Crystal & Symmetry & System & Functional & Lattice parameter along the a axis [Å] & Cell parameter along the c axis [Å] & Average bond length at the dopant site (8 nearest neighbors) [Å] & Volume change per atom [%] \\
\hline
tetragonal InMg₇Sn₂ & I4/mmm, #139 & bismuth substitutional on tin, 10% Bi-doped & r2SCAN meta-GGA & 4.815 & 21.19 & 3.039 & 0.845 \\